DFT results

(101)-oriented alpha-cristobalite SiO<sub>2</sub> with 4.9 Q3 Si-OH surface sites per nm², band of the bend of OH bonded to Si (the 3rd highest in wavenumber of 3 such; one mode per cell) at the reacting site before the step Ge-O-H* + Hf(NMe2)4 → Ge-O-Hf(NMe2)3* + HNMe2 (earlier: GeCl4 binds at O-H and loses Cl as HCl, then H2O replaces the grafted group's Cl with OH, releasing HCl (three times)), lateral cell size 1.6 nm² by r2SCAN+rVV10 => share of the named motion in the band 61 %
OH/H-terminated Si(100)-(2×1) (one of each per dimer, all OH on the same side of the dimer row), band of the N-C stretch of CH3 bonded to N (mixed with the C-C stretch of CH3 bonded to C; the lower in wavenumber of 2 such; 3 modes per cell) at the reacting site after the step O-H* + Hf(NEtMe)4 → O-Hf(NEtMe)3* + HNEtMe, lateral cell size 1.2 nm² by r2SCAN+rVV10 (remark: the product may have lower forms) => share of the named motion in the band 34 %
bare Mo(110) surface, band of the antisymmetric deformation of CH3 bonded to Mo and Si (mixed with the umbrella of CH3 bonded to Mo and Si; the lower in wavenumber of 2 such; one mode per cell) at the reacting site before the step Cl* + SiMe3* → SiMe3Cl (earlier: SiMe3Cl dissociates at its bond to Cl), lateral cell size 1.1 nm² by r2SCAN+rVV10 => share of the named motion in the band 78 %
(0001)-oriented β-Si<sub>3</sub>N<sub>4</sub> with 6.0 NH<sub>2</sub> and 6.0 NH surface species per nm², band of the rock of CH3 bonded to Si (mixed with the Si-N stretch of NH2 bonded to Si; the highest in wavenumber of 3 such; 3 modes per cell) at the reacting site after the step N-H* + SiMe3Cl → N-SiMe3* + HCl, lateral cell size 1.5 nm² by r2SCAN+rVV10 (remark: the product may have lower forms) => share of the named motion in the band 59 %
amorphous Al<sub>2</sub>O<sub>3</sub> surface with 7.2 OH groups per nm², band of the bend of OH bonded to Al (mixed with the antisymmetric Al-O stretch of OH bonded to three Al; the lower in wavenumber of 2 such; one mode per cell), lateral cell size 1.1 nm² by r2SCAN+rVV10 (remark: one small patch, and a learned potential made the glass; less sure, as it couples to atoms that were held) => share of the named motion in the band 51 %
bare Ru(0001) surface, band of the skeletal bend at C bonded to two C and O (mixed with the Cu-O stretch of O bonded to C and Cu; the 4th highest in wavenumber of 4 such; one mode per cell) at the reacting site after the step Cu(acac)2 → Cu(acac)* + acac*, lateral cell size 1.0 nm² by r2SCAN+rVV10 (remark: the product may have lower forms) => share of the named motion in the band 24 %
amorphous InGaZnO4 with 6.9 OH per nm², band of the skeletal bend at Al bonded to four O (the lower in wavenumber of 2 such; 4 modes per cell) at the reacting site after the step O-AlMe(OiPr)* + H2O → O-Al(OH)(OiPr)* + CH4 (earlier: AlMe2(OiPr) monomer binds at O-H and loses Me as CH4), 1.2 nm² cell by r2SCAN+rVV10 (remark: one small patch, and a learned potential made the glass; the product may have lower forms) => share of the named motion in the band 28 %
hydroxylated (-111) surface of monoclinic HfO<sub>2</sub> with 2.3 terminal OH/nm² and 2.3 bridging OH/nm², band of the C-C stretch of CH bonded to two C (mixed with the bend of CH bonded to two C; the highest in wavenumber of 3 such; 2 modes per cell) at the reacting site after the step OH* + aniline → NHPh* + H2O, lateral cell size 1.3 nm² by r2SCAN+rVV10 (remark: the product may have lower forms) => share of the named motion in the band 74 %